DFT results

formula; case; theory; remark; result
the gas-phase reaction Si(CH3)2(N(CH3)2)2 + SiF(OSiH3)3 → SiF(CH3)2(N(CH3)2) + Si(OSiH3)3(N(CH3)2); "second reactant: a molecular model of a fluoride; surface modeled: silica"; PBE0-D3(BJ)//ωB97X-D3(BJ); not checked against measurements; activation enthalpy ΔH‡ at 298 K for the singlet pathway from isolated reactants 69.1 kJ mol⁻¹
ZrO2 on Si(001) with a SiO2 interlayer; interface 1, the upper (001) face of Si against SiO2; TASK; "one small model of the interface; the same calculation in HSE06 missed its lab check"; "valence-band offset between Si and amorphous SiO2, positive when the Si VBM is higher 3.74 eV; conduction band minimum of amorphous SiO2 relative to the Si conduction band minimum 3.75 eV"
β-silicon nitride; Li incorporated on the Si sublattice, q = -3, without phonon-carrier scattering, orientational average; r²SCAN + T-matrix and Boltzmann transport; "this method missed its lab check on dopants that give free carriers; the defect's scattering is probably a little low; this method makes the pure crystal's conductivity far too high; a defect's relative effect may be much too large"; "number density of defects degrading the 300 K lattice thermal conductivity by 10% 7.4e+18 cm⁻³; number density of defects degrading the 300 K lattice thermal conductivity by 50% 1.1e+20 cm⁻³"
gas-phase reaction InEt3 + NH3 → InEt2(NH2) + C2H6; -; CCSD(T)//PBE0-D3(BJ); "not checked against measurements; the barrier from the reactants' complex may be much higher"; one-step activation enthalpy at 298 K relative to the separated reactants 63.7 kJ mol⁻¹